Simulation summary

PBEsol run on DyFe4Si2 (P42/mnm, No. 136), (100) slab, 3.5 Å slab finished: E_surf = 2.45 J/m2
BLYP run on Ti5WZn2 (I4/mmm), (100) surface, 11.3 Å film (remark: doubtful: it includes the strain energy of another functional's geometry) finished: E_surf = 1.61 J/m2
r2SCAN run on Pd5Sn (R32, No. 155), (10-10) slab, 6.9 Å slab finished: E_surf = 1.60 J/m2
WC run on KBr3 (P-1, No. 2), (001) slab, 21.0 Å slab (remark: doubtful: it includes the strain energy of another functional's geometry) finished: E_surf = 0.13 J/m2
PBEsol run on LiBaAlF6 (P312, No. 149), (11-20) slab, 7.7 Å slab finished: E_surf = 0.60 J/m2
PBEsol run on SrFeO6I (P312, No. 149), (11-20) slab, 7.8 Å slab (remark: not the ground state; doubtful: the cell isn't fully relaxed) finished: E_surf = 0.48 J/m2
PET-OMat-S (machine-learned potential) run on EuCuGa3 (I4mm, No. 107), (100) slab, 8.4 Å slab (remark: not the ground state) finished: E_surf = 0.83 J/m2
HSE06 run on TlTaF6 (R-3m, No. 166), (11-20) slab, 3.9 Å slab (remark: doubtful: it includes the strain energy of another functional's geometry) finished: E_surf = 0.05 J/m2
r2SCAN run on Sr2Sb2Te (I4/mmm, No. 139), (100) slab, 6.4 Å slab finished: E_surf = 0.85 J/m2
r2SCAN+SOC run on Sc6Sn2Si (P-62m, No. 189), (10-10) slab, 6.6 Å slab (remark: doubtful: it includes the strain energy of another functional's geometry) finished: E_surf = 1.38 J/m2
PET-MAD-S 1.6 (machine-learned potential) run on Ti4N3 (I4/mmm), (100) surface, 4.2 Å film finished: E_surf = 1.93 J/m2
HISS run on BaLa3 (P4/mmm, No. 123), (110) slab, 7.9 Å slab (remark: doubtful: it includes the strain energy of another functional's geometry) finished: E_surf = 0.53 J/m2
PET-OMat-S (machine-learned potential) run on orthorhombic NiSi (Pnma, No. 62), (001) slab, 8.3 Å slab finished: E_surf = 1.81 J/m2
MACE-MPA-0 (machine-learned potential) run on Au3Sb2 (Pbam, No. 55), (010) slab, 12.6 Å slab finished: E_surf = 0.29 J/m2
TM run on WRu2Ga (P4/mmm, No. 123), (110) slab, 6.3 Å slab (remark: doubtful: it includes the strain energy of another functional's geometry) finished: E_surf = 2.79 J/m2
HSE06 run on Zn4Al3 (P63/m, No. 176), (0001) slab, 6.9 Å slab (remark: doubtful: it includes the strain energy of another functional's geometry) finished: E_surf = 0.52 J/m2
HSE06 run on MnP-type FeAs (Pnma, No. 62), (001) slab, 5.9 Å slab (remark: not the ground state; doubtful: it includes the strain energy of another functional's geometry) finished: E_surf = 0.33 J/m2
MACE-MPA-0 (machine-learned potential) run on K2Ag2GeSe4 (Fddd), (010) surface, 10.2 Å film finished: E_surf = 0.23 J/m2
vdW-DF2 run on Sc3Pt2In (P4/mmm, No. 123), (101) slab, 12.6 Å slab (remark: doubtful: it includes the strain energy of another functional's geometry) finished: E_surf = 1.11 J/m2
SOGGA run on Ti2Ni2Ga (P4/mbm, No. 127), (101) slab, 9.6 Å slab (remark: doubtful: it includes the strain energy of another functional's geometry) finished: E_surf = 2.35 J/m2
HSE06 run on Ti6C3N2 (C2/m), (110) surface, 4.3 Å film (remark: doubtful: it includes the strain energy of another functional's geometry) finished: E_surf = 3.02 J/m2
HSE06 run on TlCu3S2 (C2/m, No. 12), (100) slab, 13.3 Å slab (remark: doubtful: it includes the strain energy of another functional's geometry) finished: E_surf = 0.44 J/m2
HSE12s+SOC run on RbNaHg2Br6 (R-3), (11-20) surface, 3.6 Å film (remark: doubtful: it includes the strain energy of another functional's geometry) finished: E_surf = 0.05 J/m2
r2SCAN run on ScNiSn (F-43m, No. 216), (110) slab, 4.3 Å slab finished: E_surf = 1.40 J/m2
PET-OMat-S (machine-learned potential) run on Sr3Cu2Ge3 (Cmcm, No. 63), (010) slab, 11.4 Å slab finished: E_surf = 0.61 J/m2
WC run on HfO2 (C2/m, No. 12), (110) slab, 8.9 Å slab (remark: doubtful: it includes the strain energy of another functional's geometry) finished: E_surf = 0.90 J/m2
r2SCAN run on SnHg3S4 (I-42m), (100) surface, 12.0 Å film finished: E_surf = 0.16 J/m2
SevenNet-l3i5 (machine-learned potential) run on PdAuCu3 (C2/c, No. 15), (001) slab, 8.7 Å slab finished: E_surf = 1.09 J/m2
r2SCAN+rVV10 run on MgNi2Si2 (I4/mmm, No. 139), (100) slab, 11.4 Å slab finished: E_surf = 1.68 J/m2
r2SCAN run on RbGaP (C2/m), (010) surface, 4.0 Å film finished: E_surf = 0.35 J/m2
r2SCAN run on Co4Al5Si (C2/m, No. 12), (010) slab, 5.9 Å slab finished: E_surf = 1.98 J/m2
PBEsol run on ordered Hf0.8Ti0.2C (I4/m, No. 87), (100) slab, 7.2 Å slab finished: E_surf = 2.67 J/m2